## clean a-InGaZnO₄ slab, surface Zn atom (bonded to 3 O, and to Cl of the adsorbate; 1.6 Å below the adsorbate-free surface's top heavy atom; one of 2 alike) beside reacted MoO2Cl2 (split into ClMoO2 (on Ga and O) and Cl (on Zn)), surface concentration Γ = 0.86 nm⁻²
r2SCAN ΔSCF on r2SCAN+rVV10 geometries results
remark: its lab check passed, but had no case like this; one small patch, and a learned potential made the glass; its calibration, in a metal, may not carry over; other products may be lower
core-level Zn 2p3/2 binding energy (from the vacuum level of the adsorbate-free surface, calibrated to one measured line): 1027.38 eV

## gas-phase ion-pair process e + SF₅Br → SF₄Br⁺ + F⁻ + e with the cation as an ion–neutral complex
PBE0-D3(BJ)//ωB97X-D3(BJ) results
remark: not checked against measurements
thermochemical threshold energy at 0 K: 9.69 eV

## dissociative electron capture by gaseous TaF₅(C₂H₄) to give TaF₄(C₂H₄)⁻ and atomic fluorine
B2GP-PLYP-D3(BJ)//ωB97X-D3(BJ) results
remark: not checked against measurements
thermochemical threshold energy at 0 K: 3.06 eV

## gaseous ZrCl3(acac), acac: acetylacetonato
PBE0-D3(BJ) results
shortest Zr-Cl distance (centre to ligand): 2.347 Å
longest Zr-Cl distance (centre to ligand): 2.369 Å
shortest Zr-O distance (centre to ligand): 2.062 Å
longest Zr-O distance (centre to ligand): 2.127 Å
intrinsic atomic orbital charge on the central Zr: 1.41 e
Bader charge on the central Zr: 2.52 e

## polar orthorhombic (Pca21) Hf₀.₅Zr₀.₅O₂ with Ga on 6.25% of the cation sites and compensating vacancies on 1.56% of the O sites, (001) film, biaxial strain ε = 0%, one quasi-random cation arrangement in a Hf₁₅Zr₁₅Ga₂O₆₃ cell
r2SCAN+rVV10 results
mean Born effective charge of Ga: 3.49 e
mean Born effective charge of Hf: 5.21 e
mean Born effective charge of Zr: 5.29 e
mean Born effective charge of O: -2.61 e

## 2H-MoS₂, N at the S position next to the S vacancy, 2H polytype, at the measured lattice, charge +1, C3v symmetry, local vibrational mode: the highest of 2, 2-fold degenerate
PBEsol results
remark: the structure may be metastable in r2SCAN
harmonic wavenumber: 694 cm-1

## ZrB2 (space group P6/mmm), AlB2-type structure, in shear on (0001) along [1-100], other stresses relaxed
r2SCAN results
remark: past the first instability in r2SCAN
true shear stress (at 24.5% shear strain): 41.8 GPa
true shear stress (at 28% shear strain): 42.3 GPa
true shear stress (at 31.5% shear strain): 41.0 GPa

## clean NiAl(110), C atom (bonded to H, 2 C and Hf; one of 5 alike) of intact adsorbed HfCp(NMe2)3, surface concentration Γ = 1.08 nm⁻²
r2SCAN ΔSCF on r2SCAN+rVV10 geometries results
remark: not checked against measurements
initial-state part of the C 1s shift (relative to C bonded to H, 2 C and Hf in gaseous HfCp(NMe2)3, after adding the adsorbate-free surface's work function): 1.64 eV

## 4H-SiC, B at the Si position next to F at the C position, 4H polytype, charge +2, Cs symmetry, atom: the defect's F, with 3 Si as neighbours
r2SCAN results
on-site force constant (stiffest axis, with all other atoms held): 6.13 eV/Å²
on-site force constant (middle axis, with all other atoms held): 3.97 eV/Å²
on-site force constant (softest axis, with all other atoms held): 3.40 eV/Å²

## Hf₂Ni (space group I4/mcm, No. 140), r²SCAN geometry
HSE06 + Boltzmann transport with a constant relaxation time results
remark: the same calculation in r2SCAN missed its lab check on Hall coefficients for a constant mean free path; a component's sign depends on the scattering that is assumed
ordinary weak-field Hall coefficient at 295 K (negative if electron-like) (field along a): 5.03 ×10⁻¹⁰ m³/C
ordinary weak-field Hall coefficient at 295 K (negative if electron-like) (field along c): 0.443 ×10⁻¹⁰ m³/C
ordinary weak-field Hall coefficient at 295 K (negative if electron-like) (averaged over directions): 3.50 ×10⁻¹⁰ m³/C

## (100) boundary between ferroelectric domains with polarizations 180° apart in tetragonal KNbO₃, -2% in-plane biaxial strain, polar axis out of plane
HSE06 on r2SCAN+rVV10 geometries results
remark: not checked against measurements
theoretical band gap (of a single domain, on the supercell's k-mesh): 3.1 eV
theoretical band gap (with the walls, on the supercell's k-mesh): 3.1 eV
valence band edge relative to a single domain's: 0.00 eV
conduction band edge relative to a single domain's: -0.01 eV

## gaseous Ge(SH)2, name: bis(sulfanyl)germanium
ωB97M-V//ωB97X-D3(BJ) results
Ge 4p share of the extra electron's orbital in the relaxed anion: 83 %
S 3p share of the extra electron's orbital in the relaxed anion: 10 %
root-mean-square radius of the extra electron's orbital in the relaxed anion: 2.0 Å

## one Mo atom on free-standing graphene with a divacancy rebuilt as three pentagons and three heptagons
RPBE on r2SCAN+rVV10 geometries results
remark: not checked against measurements; the saddle is unconfirmed
barrier to pass through the sheet from where it lands: 3.34 eV

## gas-phase dissociation Mg(NH2)(NEtMe)⁺ → Mg(NH2) + NEtMe⁺ (rearranged)
ωB97M-V//ωB97X-D3(BJ) results
remark: not checked against measurements
dissociation energy at 0 K: 1.08 eV

## Mo₅Si₃(110) surface reaction of H₂O* with O* to yield 2 OH* (terminating layer Si)
harmonic transition-state theory on rev-vdW-DF2 results
remark: this method missed its lab check on barriers
log10 of the forward rate constant in s⁻¹ (200 °C, per site at unit coverages): 8.4
log10 of the forward rate constant in s⁻¹ (300 °C, per site at unit coverages): 9.0
log10 of the forward rate constant in s⁻¹ (400 °C, per site at unit coverages): 9.4
log10 of the backward rate constant in s⁻¹ (300 °C, per site at unit coverages): 6.8

## gas-phase reaction Al(CH3CH(CH2)CH3)2Cp → Al(CH3CH(CH2)CH3)(CH3)Cp + CH3CHCH2
transition-state theory on ωB97M-V//PBE0-D3(BJ) with Lindemann falloff results
remark: this method missed its lab check on main-group rates; a bond opens before this saddle, over an unknown barrier
log10 of an upper bound on the rate constant in s⁻¹ (300 °C, in 100 Pa of N2): -4.1

## β-Si₃N₄, O in an interstitial position, total magnetic moment 1 μB for q = -1 and 0 μB for q = -2
HSE06 results
remark: one charge is never the lowest (negative U)
transition level above valence band (-1/-2): 2.39 eV
transition level below conduction band (-1/-2): 3.38 eV

## transition state of the gas-phase reaction HfCpCl3 + cyclo[CH2SiH2CH2SiH2] → Hf(CH2SiH2CH2SiH2Cl)CpCl2, singlet path; second reactant: a molecular model of a carbosilane ring of two Si; surface modeled: a low-k organosilicate
ωB97X-D3(BJ) results
remark: another of the model's groups binds in the highest saddle, which may lie too low
Si-Cl distance (forming bond): 2.31 Å
Si-Cl Mayer bond order (forming bond): 0.68

## amorphous HfO2, one Ne atom, at one cell's lowest site, centred 2.07 Å from the nearest atom of the undisturbed glass, closest contact Ne to O 2.30 Å, at rest
r2SCAN+rVV10 results
remark: a learned potential made the glass
harmonic wavenumber of the guest with the glass held still (highest mode): 320 cm-1
harmonic wavenumber of the guest with the glass held still (2nd highest mode): 210 cm-1
harmonic wavenumber of the guest with the glass held still (3rd highest mode): 110 cm-1

## gas-phase dissociative ionization e⁻ + BuPO3H2 → CH3CH2CH2CH2P(O)OH⁺ + OH + 2 e⁻, parent molecule: butylphosphonic acid
B2GP-PLYP-D3(BJ)//ωB97X-D3(BJ) results
remark: not checked against measurements
thermochemical threshold energy at 0 K: 12.12 eV

## gaseous IrO2(OH)2, name: dihydroxodioxoiridium
ωB97M-V//ωB97X-D3(BJ) results
remark: not checked against measurements
vertical electron affinity: 2.09 eV

## Rh, vacancy-mediated Co diffusion on the Rh sublattice, path: the lowest for long-range travel
RPBE results
migration barrier: 1.46 eV

## amorphous In-Ga-Zn oxide (In:Ga:Zn = 1:1:4), Zn atom (bonded to 4 O at 1.93 to 2.00 Å), defect-free, quenched sample 3
LAK on r2SCAN geometries results
remark: such values missed their lab check; a learned potential made the glass
quadrupole coupling C_Q of ⁶⁷Zn: 9.5 MHz

## (111) surface of iridium with 25% of its fcc hollows occupied by oxygen in a 2×2 superstructure, surface Ir atom (bonded to 9 Ir, and to Br of the adsorbate; 1.2 Å below the adsorbate-free surface's top heavy atom; one of 2 alike) beside reacted HBr (split into Br (on Ir) and H (on O)), surface concentration Γ = 0.98 nm⁻²
r2SCAN on r2SCAN+rVV10 geometries results
remark: other products may be lower
Bader charge of Ir (ground state): 0.02 e
Bader charge of Ir (with the core hole, counting its charge): -0.14 e
range of the initial-state Ir 4f7/2 shifts over the like atoms (highest less lowest): 0.19 eV